DFT-r2SCAN run on FeCrSe2 (P-3m1) finished: mass per unit volume = 6.22 g/cm³, E_hull (compound itself excluded from the hull) = 133 meV atom⁻¹, E_coh per atom = 3.79 eV atom⁻¹, DOS at the Fermi level = 0.46 per eV per atom
r²SCAN+rVV10 run on K2PdO2 (Immm) finished: mass per unit volume = 4.56 g/cm³, E_hull (compound itself excluded from the hull) = -88 meV atom⁻¹, E_coh per atom = 3.63 eV atom⁻¹ [observed: density 4.436 g/cm³ (X-ray density, X-ray diffraction)]
r²SCAN+rVV10 run on ordered FeSe0.5S1.5 (P21) finished: mass per unit volume = 5.78 g/cm³, E_hull (compound itself excluded from the hull) = 37 meV atom⁻¹, E_coh per atom = 4.11 eV atom⁻¹
DFT-r2SCAN run on GdSBr (P21/c) finished: mass per unit volume = 5.56 g/cm³, E_hull (compound itself excluded from the hull) = -15 meV atom⁻¹, E_coh per atom = 5.04 eV atom⁻¹ [observed: density 5.62 g/cm³ (monoclinic, X-ray density)]
DFT-r2SCAN run on Mg2TiSiO6 (R3) finished: mass per unit volume = 3.87 g/cm³, E_hull (compound itself excluded from the hull) = 85 meV atom⁻¹, E_coh per atom = 6.05 eV atom⁻¹
DFT-PBE run on ThFe2B2 (I4/mmm) finished: mass per unit volume = 9.34 g/cm³, E_hull (compound itself excluded from the hull) = 22 meV atom⁻¹, E_coh per atom = 6.15 eV atom⁻¹, DOS at the Fermi level = 0.78 per eV per atom
DFT-r2SCAN run on isokite (CaMg(PO4)F) finished: mass per unit volume = 3.27 g/cm³, E_hull (compound itself excluded from the hull) = -17 meV atom⁻¹, E_coh per atom = 5.65 eV atom⁻¹ [observed: density 3.32 g/cm³ (isokite, natural mineral, about 1.6 wt% SrO)]
DFT-PBE run on GaMo4Se8 (R3m) finished: mass per unit volume = 6.62 g/cm³, E_hull (compound itself excluded from the hull) = 57 meV atom⁻¹, E_coh per atom = 4.35 eV atom⁻¹
DFT-r2SCAN run on K2PdTe (Cmcm) finished: mass per unit volume = 4.14 g/cm³, E_hull (compound itself excluded from the hull) = 100 meV atom⁻¹, E_coh per atom = 2.84 eV atom⁻¹
vdW-DF3-opt2 run on BaSrF4 (R-3m) finished: mass per unit volume = 4.65 g/cm³, E_hull (compound itself excluded from the hull) = 15 meV atom⁻¹
DFT-r2SCAN run on cesium tetrathioantimonate (I-43m) finished: mass per unit volume = 3.55 g/cm³, E_hull (compound itself excluded from the hull) = 49 meV atom⁻¹, E_coh per atom = 3.12 eV atom⁻¹
DFT-r2SCAN run on BaPbHgF6 (P3m1) finished: mass per unit volume = 7.11 g/cm³, E_hull (compound itself excluded from the hull) = 24 meV atom⁻¹, E_coh per atom = 3.94 eV atom⁻¹